DFT results

compound, symmetry, case, method, remark, isotropic ²⁷Al HFCC [MHz], axial part b of the aluminum-27 hyperfine interaction (A∥ = A_iso + 2b) [MHz]
α-aluminium oxide, -, "Mn dopant on an Al site (MnAl), charge +1, spin 3/2, about C3 symmetry, nucleus: Al with 6 O at 1.85 to 1.96 Å, 3.28 Å from the atom with the most spin, mean of 3 alike", r²SCAN on HSE06 geometries, the isotropic part lacks core polarization, 2.25, 0.73
wurtzite aluminum nitride, No. 186, "complex of a N-site vacancy and a Zr dopant on an Al site (VN–ZrAl), charge -1, spin 1/2, about Cs symmetry, nucleus: Al with 4 N at 1.87 to 1.90 Å, 5.3 Å from the atom with the most spin, mean of 2 alike", r²SCAN on HSE06 geometries, the isotropic part lacks core polarization, 30.1, 1.95